compound  space group  functional  remark  result
Ag2SnSiTe4  Fmm2  r²SCAN+rVV10  -  maximum phonon wavenumber 375 cm⁻¹; frequency of the highest longitudinal optical (LO) mode at the Γ point 363 cm⁻¹; average phonon frequency 119 cm⁻¹; first-moment Debye temperature 227 K; maximum phonon gap width Δω_max 157 cm⁻¹; E_ZPE 22.0 meV/atom
MgGa2Te4  P-42m  r²SCAN+rVV10  -  maximum phonon wavenumber 285 cm⁻¹; frequency of the highest longitudinal optical (LO) mode at the Γ point 285 cm⁻¹; average phonon frequency 137 cm⁻¹; first-moment Debye temperature 264 K; maximum phonon gap width Δω_max 21 cm⁻¹; E_ZPE 25.6 meV/atom
HfAu3  #59  r²SCAN  -  maximum phonon wavenumber 158 cm⁻¹; average phonon frequency 96 cm⁻¹; first-moment Debye temperature 184 K; maximum phonon gap width Δω_max 0 cm⁻¹; E_ZPE 17.8 meV/atom; isochoric specific heat capacity (298 K) 0.127 J/g·K
Pb8Zn(BO3)6  #148  r²SCAN  -  maximum phonon wavenumber 1309 cm⁻¹; frequency of the highest longitudinal optical (LO) mode at the Γ point 1309 cm⁻¹; average phonon frequency 424 cm⁻¹; first-moment Debye temperature 813 K; maximum phonon gap width Δω_max 262 cm⁻¹; E_ZPE 78.8 meV/atom
SiOF2  #4  r²SCAN+rVV10  -  maximum phonon wavenumber 1249 cm⁻¹; frequency of the highest longitudinal optical (LO) mode at the Γ point 1249 cm⁻¹; average phonon frequency 463 cm⁻¹; first-moment Debye temperature 888 K; maximum phonon gap width Δω_max 104 cm⁻¹; E_ZPE 86.1 meV/atom
MoPO4  #63  r²SCAN+U  -  maximum phonon wavenumber 1207 cm⁻¹; average phonon frequency 499 cm⁻¹; first-moment Debye temperature 957 K; maximum phonon gap width Δω_max 188 cm⁻¹; E_ZPE 92.7 meV/atom; isochoric specific heat capacity (298 K) 0.506 J/g·K
Lu2(CN2)3  R-3c  r²SCAN  -  maximum phonon wavenumber 2273 cm⁻¹; average phonon frequency 581 cm⁻¹; first-moment Debye temperature 1114 K; maximum phonon gap width Δω_max 695 cm⁻¹; E_ZPE 108.0 meV/atom; isochoric specific heat capacity (298 K) 0.382 J/g·K
FeAlTiO5  Cmc21  r²SCAN+U  -  maximum phonon wavenumber 869 cm⁻¹; frequency of the highest longitudinal optical (LO) mode at the Γ point 869 cm⁻¹; average phonon frequency 413 cm⁻¹; first-moment Debye temperature 792 K; maximum phonon gap width Δω_max 0 cm⁻¹; E_ZPE 76.8 meV/atom
Sc2GeO5  #15  r²SCAN  -  maximum phonon wavenumber 870 cm⁻¹; frequency of the highest longitudinal optical (LO) mode at the Γ point 870 cm⁻¹; average phonon frequency 397 cm⁻¹; first-moment Debye temperature 762 K; maximum phonon gap width Δω_max 0 cm⁻¹; E_ZPE 73.9 meV/atom
Ag2NiF6  #136  r²SCAN+U  has imaginary modes; may be too low, without LO-TO splitting  maximum phonon wavenumber 498 cm⁻¹
Rb2PtC2  #164  r²SCAN  -  maximum phonon wavenumber 1842 cm⁻¹; average phonon frequency 306 cm⁻¹; first-moment Debye temperature 588 K; maximum phonon gap width Δω_max 1145 cm⁻¹; E_ZPE 57.0 meV/atom; isochoric specific heat capacity (298 K) 0.266 J/g·K
petzite Ag3AuTe2  -  r²SCAN  -  maximum phonon wavenumber 183 cm⁻¹; frequency of the highest longitudinal optical (LO) mode at the Γ point 180 cm⁻¹; average phonon frequency 76 cm⁻¹; first-moment Debye temperature 147 K; maximum phonon gap width Δω_max 35 cm⁻¹; E_ZPE 14.2 meV/atom
BaCa2Ti2H14  I4/mmm  r²SCAN  -  maximum phonon wavenumber 1508 cm⁻¹; average phonon frequency 814 cm⁻¹; first-moment Debye temperature 1561 K; maximum phonon gap width Δω_max 134 cm⁻¹; E_ZPE 151.3 meV/atom; isochoric specific heat capacity (298 K) 0.577 J/g·K
Zn2In2F7  #12  r²SCAN  has imaginary modes; may be too low, without LO-TO splitting  maximum phonon wavenumber 438 cm⁻¹
(O2)SnF5  #5  r²SCAN+rVV10  -  maximum phonon wavenumber 1805 cm⁻¹; frequency of the highest longitudinal optical (LO) mode at the Γ point 1805 cm⁻¹; average phonon frequency 315 cm⁻¹; first-moment Debye temperature 603 K; maximum phonon gap width Δω_max 1141 cm⁻¹; E_ZPE 58.5 meV/atom
AgCuIn2S4  #121  r²SCAN  -  maximum phonon wavenumber 334 cm⁻¹; average phonon frequency 181 cm⁻¹; first-moment Debye temperature 346 K; maximum phonon gap width Δω_max 68 cm⁻¹; E_ZPE 33.6 meV/atom; isochoric specific heat capacity (298 K) 0.348 J/g·K
KSbO3  #227  r²SCAN  -  maximum phonon wavenumber 794 cm⁻¹; average phonon frequency 347 cm⁻¹; first-moment Debye temperature 666 K; maximum phonon gap width Δω_max 42 cm⁻¹; E_ZPE 64.6 meV/atom; isochoric specific heat capacity (298 K) 0.462 J/g·K
CrAsO4  Imma  r²SCAN+U  -  maximum phonon wavenumber 989 cm⁻¹; frequency of the highest longitudinal optical (LO) mode at the Γ point 980 cm⁻¹; average phonon frequency 435 cm⁻¹; first-moment Debye temperature 835 K; maximum phonon gap width Δω_max 14 cm⁻¹; E_ZPE 80.9 meV/atom
LiLa2HO3  #71  r²SCAN  -  maximum phonon wavenumber 1370 cm⁻¹; frequency of the highest longitudinal optical (LO) mode at the Γ point 1365 cm⁻¹; average phonon frequency 388 cm⁻¹; first-moment Debye temperature 744 K; maximum phonon gap width Δω_max 298 cm⁻¹; E_ZPE 72.1 meV/atom
Cr2WF8  #2  r²SCAN+U  -  maximum phonon wavenumber 643 cm⁻¹; frequency of the highest longitudinal optical (LO) mode at the Γ point 634 cm⁻¹; average phonon frequency 272 cm⁻¹; first-moment Debye temperature 523 K; maximum phonon gap width Δω_max 56 cm⁻¹; E_ZPE 50.7 meV/atom
HP-KB3O5  C2/c  r²SCAN  -  maximum phonon wavenumber 1470 cm⁻¹; frequency of the highest longitudinal optical (LO) mode at the Γ point 1464 cm⁻¹; average phonon frequency 634 cm⁻¹; first-moment Debye temperature 1216 K; maximum phonon gap width Δω_max 74 cm⁻¹; E_ZPE 117.9 meV/atom
BaNd2O4  #62  r²SCAN  -  maximum phonon wavenumber 569 cm⁻¹; frequency of the highest longitudinal optical (LO) mode at the Γ point 569 cm⁻¹; average phonon frequency 245 cm⁻¹; first-moment Debye temperature 470 K; maximum phonon gap width Δω_max 40 cm⁻¹; E_ZPE 45.6 meV/atom
BaPtAs2  #63  r²SCAN  -  maximum phonon wavenumber 217 cm⁻¹
AlAsTe  Pca21  r²SCAN  -  maximum phonon wavenumber 327 cm⁻¹; frequency of the highest longitudinal optical (LO) mode at the Γ point 327 cm⁻¹; average phonon frequency 174 cm⁻¹; first-moment Debye temperature 333 K; maximum phonon gap width Δω_max 60 cm⁻¹; E_ZPE 32.3 meV/atom